Computed values

La3AlO in Pm-3m
functional: r2SCAN
density: 5.97 g/cm³
energy above competing phases: -32 meV/atom
cohesive energy: 5.10 eV/atom
states at Fermi level: 0.48 per eV per atom

LiGaO2 in Pna21
functional: r2SCAN+U
density: 4.21 g/cm³
measured: density = 4.19 g/cm³ (orthorhombic, class 2mm)

CaSn4Te5 in I4/mmm
functional: r2SCAN+rVV10
density: 6.00 g/cm³
energy above competing phases: 10 meV/atom
cohesive energy: 3.46 eV/atom

Ni5O4S in P63/mmc
functional: r2SCAN
density: 6.54 g/cm³
energy above competing phases: 86 meV/atom
cohesive energy: 4.70 eV/atom

LaRu<sub>2</sub>Ga<sub>2</sub>B in #123
functional: PBEsol
density: 8.42 g/cm³
energy above competing phases: -94 meV/atom
states at Fermi level: 0.26 per eV per atom

GdAgTi<sub>2</sub>O<sub>6</sub> in #31
functional: r2SCAN
density: 6.67 g/cm³
energy above competing phases: 50 meV/atom
cohesive energy: 6.28 eV/atom

Ta2Mo4C3N3 in Imm2
functional: r2SCAN
density: 10.92 g/cm³
energy above competing phases: 7 meV/atom
cohesive energy: 6.95 eV/atom
states at Fermi level: 0.13 per eV per atom

TiTa<sub>4</sub>B<sub>10</sub> in #191
functional: r2SCAN
density: 10.83 g/cm³
energy above competing phases: 44 meV/atom
cohesive energy: 7.34 eV/atom
states at Fermi level: 0.27 per eV per atom